According to SevenNet-l3i5 (machine-learned potential), Ga$_3$InAl$_2$As$_2$Sb$_4$ (C2) has an elastic Debye temperature θ$_D$ of 146.8 K.
At the GGA-PBEsol level, Ga$_2$CaSiN$_4$ (I$\bar{4}$2m) shows an elastic Debye temperature θ$_D$ of 564.2 K.
At the GGA-PBEsol level, SrCrO4 (I41/a) shows an elastic Debye temperature θ$_D$ of 383.5 K.
According to PET-OMat-S+D3(BJ) (machine-learned potential), ordered In$_{0.8}$Ga$_{0.2}$P$_{0.8}$Sb$_{0.2}$ (Imm2) has an elastic Debye temperature θ$_D$ of 268.4 K.
According to GGA-PBEsol, HfMgAs$_2$ (R$\bar{3}$m) has an elastic Debye temperature θ$_D$ of 304.3 K.
At the GGA-PBEsol level, Na2BaSrB2O6 (Cm) shows an elastic Debye temperature θ$_D$ of 398.9 K and a maximum zone-centre vibrational frequency of the computational cell of 1230 cm⁻¹.
According to GGA-PBEsol, BaSrAl4O8 (P1) has an elastic Debye temperature θ$_D$ of 450.6 K.
At the MACE-MPA-0 (machine-learned potential) level, HfGeO$_4$ (P4/nbm) shows an elastic Debye temperature θ$_D$ of 470.6 K.
At the MACE-MPA-0 (machine-learned potential) level, PdPtNi2Si2 (P21/m) shows an elastic Debye temperature θ$_D$ of 307.0 K.
At the GGA-PBEsol level, Al$_5$Pd$_2$Ba (Immm) shows an elastic Debye temperature θ$_D$ of 368.5 K.
According to PET-OMat-S (machine-learned potential), In$_4$AuAg (I422) has an elastic Debye temperature θ$_D$ of 114.2 K.
According to GGA-PBEsol, Pt$_5$B$_2$ (C2/c) has an elastic Debye temperature θ$_D$ of 206.3 K.